First-principles data

Crystal	Symmetry	System	Theory	Remark	Result
Al1 Sc1	Pm-3m	freestanding NW (wire axis ∥ [100], D = 0.47 nm), 3 atoms per repeat, as Al2Sc	PBEsol on rescaled r2SCAN geometries	the relaxation wasn't fully converged	largest atomic magnetic moment 0.22 μB; lowest atomic magnetic moment (negative if opposed to the largest) 0.02 μB; net sum of the atomic magnetic moments (per 3-atom cell) 0.26 μB
Al2 Sc1	Fd-3m	substrate-free layer, 0.62 nm thick, parallel to the (110) plane, 5 atomic layers, both faces Al-terminated	r2SCAN meta-GGA	magnetic here, unlike the bulk, perhaps spuriously; functionals differ widely on its moments	largest atomic magnetic moment 0.10 μB; lowest atomic magnetic moment (negative if opposed to the largest) 0.00 μB; net sum of the atomic magnetic moments (per 14-atom cell) 0.40 μB
N1 Ta2	P-3m1	freestanding NW (wire axis ∥ [0001], D = 1.02 nm), 30 atoms per repeat, as Ta20N10	RPBE on rescaled r2SCAN geometries	functionals differ widely on its moments; another spin state competes	largest atomic magnetic moment 0.14 μB; lowest atomic magnetic moment (negative if opposed to the largest) -0.06 μB; net sum of the atomic magnetic moments (per 30-atom cell) 0.69 μB
Al3 Ir1	P63/mmc	substrate-free layer, 3.1 nm thick, parallel to the (0001) plane, 24 atomic layers, both faces Al-terminated and cut 1.32 Å above the next Al/Ir layer	r2SCAN meta-GGA	magnetic here, unlike the bulk, perhaps spuriously	largest atomic magnetic moment 0.12 μB; lowest atomic magnetic moment (negative if opposed to the largest) 0.00 μB; net sum of the atomic magnetic moments (per 32-atom cell) 0.52 μB
VSi2	P6222	cleavage on the (10-11) plane, C40 structure, a corrugated cut whose sides interlock by 0.03 Å, with Si outermost on both sides	r2SCAN meta-GGA	r2SCAN probably overstates the clean faces' magnetism; this cut was chosen for its relaxed work, and a flat one may break fewer bonds	largest atomic magnetic moment (at a rigid opening of 2.6 Å) 0.66 μB; largest atomic magnetic moment (at a rigid opening of 3.6 Å) 0.66 μB; largest atomic magnetic moment (rigidly separated, far apart) 0.67 μB